DFT results

When the (11-1) surface of HgGeSe [No. 11] is calculated with r²SCAN+rVV10 (remark: perhaps lowered by a distortion), the surface energy per unit area is 0.38 J m-2.
We ran r2SCAN on the (10-17) surface of NiAl2GeO6 [No. 146] (remark: may be polar) and found that its surface energy per unit area is 1.91 J m-2.
When the (1-10) surface of Co3NiAlSi3 [P1] (no spin) is calculated with r2SCAN, the surface energy per unit area is 2.22 J m-2.
We ran r2SCAN on the (113) surface of Mn4IrPd3 [No. 99] and found that its surface energy per unit area is 1.83 J m-2.
We ran r2SCAN on the (131) surface of Cs6MgSc4TiS12 [No. 10] and found that its surface energy per unit area is 0.22 J m-2.
When the (31-1) surface of bismuth phosphate (BiPO4) [No. 15] is calculated with r2SCAN (remark: perhaps lowered by a distortion), the surface energy per unit area is 0.21 J m-2.
When the (001) surface of LiCu5V2O8 [P-42m] is calculated with r²SCAN+U+rVV10 (remark: may be polar), the surface energy per unit area is 1.63 J m-2.
We ran r2SCAN on the (20-21) surface of Zr3Os3Si2B [No. 189] and found that its surface energy per unit area is 2.45 J m-2.
When the (10-12) surface of CaBe4CN2 [No. 164] is calculated with r2SCAN, the surface energy per unit area is 0.67 J m-2.
We ran r2SCAN on the (110) surface of Fe3Zn [No. 225] and found that its surface energy per unit area is 2.03 J m-2.
We ran r²SCAN+rVV10 on the (101) surface of CuAu-type NaBi and found that its surface energy per unit area is 0.43 J m-2.
When the (011) surface of MgZr3O4N2 [No. 1] is calculated with r2SCAN, the surface energy per unit area is 1.51 J m-2.